* MoTi2Ge6 [C222]: rMS-RPBEl density of states within about 0.2 eV of the Fermi level 0.324 states/eV per atom
* Ti2CoGa [P4/mmm], (110) surface, 5.9 Å film: hybrid DFT (HSE06) (remark: doubtful: it includes the strain energy of another functional's geometry) surface energy 1.82 J/m2
* CuNi2Ti [Pmmn], (001) surface plane, 13.1 Å thick: EAM (force field) surface energy 1.74 J/m2
* IrHfCa [P4/nmm]: AM05 density of states within about 0.4 eV of the Fermi level 0.894 states/eV per atom